DFT results

| Formula | Space group | System | Theory | Result |
|---|---|---|---|---|
| tetragonal U2N2Te | I4/mmm | S_{N} center, 1/10 substitution | PBEsol | unit-cell parameter a 3.887 Å; cell length c 12.38 Å; mean distance between the dopant and its 4 nearest neighbours 2.485 Å; relative change in volume per atom 3.171 % |
| rhombohedral CaMgSc4O8 | R3m | Cd_{Sc} center (4-fold site), 1/16 substitution | r2SCAN+rVV10 | total spin magnetic moment of the cell 1 μB; maximum local spin moment 0.142 μB |